DFT results

[HSE06] cubic indium oxide, defect pair of a substitutional tin impurity at the indium site and a substitutional carbon impurity at the oxygen site (remark: C_O–Sn_In(+5) may not be converged): net spin moment at charge +5 = 0 Bohr magnetons
[r²SCAN] SnCuY₃S₇(10-10) surface [P6₃], terminated by S over S and Y: direction-averaged surface stress (tensile positive) = 1.1 N/m
[r2SCAN+rVV10 with HSE06 band edges] Cd2Ge2As3P [C2], C on As's site, site 4c at 0.25 0.26 0.72, in the growth that favours it most: E_f(q = 0, EF = E_VBM) = 2.78 eV, E_f(q = -1, EF = E_VBM) = 2.79 eV
[RPA+ on HSE06's orbitals] zinc-blende gallium antimonide, Siᵢ migration, doubly positive (remark: The program warned of gap_may_close): migration energy barrier for 3D percolation = 1.40 eV
[r²SCAN] rock-salt yttrium arsenide(100) surface, terminated by YAs over YAs: surface energy = 0.74 J/m²
[r2SCAN with HSE06 band edges] KSi₂P₃ [C2/c], substitutional chromium impurity at the silicon site, at (0.22, 0.44, 0.63), Wyckoff 8f (remark: further charges may be stable): ZPL position for electron capture by a center of charge +1 = 1.03 eV, Franck–Condon shift for electron capture at charge +1 = 0.22 eV, average phonon energy ⟨ħω⟩ for electron trapping at a defect of charge +1 = 42 meV, lower limit on the Huang–Rhys factor for electron capture by a center of charge +1 = 5.3, classical electron capture barrier for charge state +1 = 0.74 eV, emission peak energy for radiative electron capture in charge state +1 = 0.81 eV
[r2SCAN+rVV10 with HSE06 band edges] AlCdAgTe₃ [Cm], cadmium vacancy, at the defect's most favorable μ limit (remark: further charges may be stable): E_f(q = -1, EF = E_VBM) = 1.21 eV, E_f(q = -2, EF = E_VBM) = 1.64 eV
[r²SCAN] Al₂Ag₂SeS₃ [C2], silver–aluminum anti-site defect pair, charge: 0: formation energy of a close antisite pair = 1.91 eV
[HSE06] GaAl3As4 [P-43m], Mg on Al's site: (-/0) thermodynamic transition level above the valence band edge = 0.07 eV, (-/0) thermodynamic transition level below the conduction band edge = 1.82 eV
[r2SCAN+rVV10 with HSE06 band edges] Ba₂GeTe₂Se₂ [P2₁/m], hydrogen at an interstitial site, at the defect's most favorable μ limit (remark: further charges may be stable): formation energy (EF = Eg/2) = 1.61 eV
[r²SCAN] Cu₅As₂(110) surface [Ibam], terminated by half a plane of Cu over As and Cu: direction-averaged surface stress (tensile positive) = 0.8 N/m
[r2SCAN+rVV10] BiAgK₂(110) surface [Cmcm], terminated by K over Bi, from the bulk band edges: IP = 2.82 eV